First-principles data

At the HSE06 level, a pair made of Si incorporated on the Hf sublattice and Mg incorporated on the Hf sublattice in baddeleyite-type hafnium dioxide (remark: some electrons of Mg_Hf–Si_Hf(-4) may be the host's own; Mg_Hf–Si_Hf(-4) may not be converged; some electrons of Si_Hf(-2) may be the host's own) shows an E_b (E_F at the CBM, energy released on pairing) of -0.33 eV.